- LiFeSnPbO6 [R3]: r²SCAN (remark: doubtful: the cell and its end members may not have kept one structure) mixing energy relative to LiFePb2O6 and LiFeSn2O6 in the R3 structure 35.65 meV/atom